{"compound": "Bi2Al4Se7", "space_group": "P-1", "system": "no spin", "method": "r²SCAN", "formation energy [eV/atom]": -0.7}
{"compound": "orthorhombic CaMnGeO4", "space_group": "Pnma, No. 62", "method": "r2SCAN+U", "formation energy [eV/atom]": -2.5}
{"compound": "monoclinic FeAlTiO5", "space_group": "Cm, No. 8", "method": "r2SCAN+U", "computed energy gap [eV]": 2.1}
{"compound": "monoclinic YSb24As7S48", "space_group": "Cm, No. 8", "method": "HSE", "computed energy gap [eV]": 1.5}
{"compound": "tetragonal CuPbAs", "space_group": "P4/nmm, No. 129", "method": "r²SCAN", "bulk elastic modulus [GPa]": 52}
{"compound": "monoclinic Mg2CdTe3", "space_group": "Cc, No. 9", "method": "r2SCAN+rVV10", "formation energy [eV/atom]": -0.9}
{"compound": "Sm3WO7", "space_group": "C2221", "method": "r²SCAN", "remark": "4f levels left out", "computed minimum vertical gap between the valence and conduction bands [eV]": 0.61}
{"compound": "hexagonal BaNbS3", "space_group": "P63/mmc, No. 194", "method": "HSE", "computed energy gap [eV]": 0.0}
{"compound": "orthorhombic CdTi2O5", "space_group": "Cmcm, No. 63", "method": "HSE", "computed minimum vertical gap between the valence and conduction bands [eV]": 4.35, "computed E_gap with SO coupling [eV]": 4.23}
{"compound": "cubic Zr3Ta3N", "space_group": "Fd-3m, No. 227", "system": "point defect C_i", "method": "r²SCAN", "binding energy for single-C insertion [eV]": 0.76, "change in cell volume induced by one extra carbon atom [Å³]": 5.5, "difference in total cell magnetic moment (with minus without one interstitial C atom) [μ_B]": 0.00}
{"compound": "tetragonal ScTi2Co3", "space_group": "P4/mmm, No. 123", "system": "(1 1 0) surface plane", "method": "r²SCAN", "surface energy σ [J m⁻²]": 2.1}
{"compound": "orthorhombic GdYFe2O6", "space_group": "Pmc21, No. 26", "method": "r²SCAN", "remark": "the magnetic order is undecided", "maximum magnetic moment on an individual atom [μ_B]": 6.85, "magnetization [T]": 0.00, "energy by which FM order is favored over the best competing order [meV per magnetic atom]": -193}
{"compound": "trigonal Bi4SiTe7", "space_group": "P-3m1, No. 164", "system": "(0001) surface plane", "method": "r2SCAN+rVV10", "depth of the conduction band minimum below the vacuum level in semilocal DFT [eV]": 4.28, "semilocal IP [eV]": 5.05}
{"compound": "Ta8Ir", "space_group": "R-3", "system": "(3-1-21) surface", "method": "r²SCAN", "surface energy σ [J m⁻²]": 2.9}
{"compound": "Li2ZnSnSe4", "space_group": "Pc", "system": "(032) surface", "method": "r²SCAN", "surface energy σ [J m⁻²]": 0.4}
{"compound": "cubic DyEr6S8", "space_group": "Fm-3m, No. 225", "system": "(1 0 0) surface plane", "method": "r²SCAN", "non-dissociative H2 adsorption energy with the r2SCAN functional [eV]": -0.15}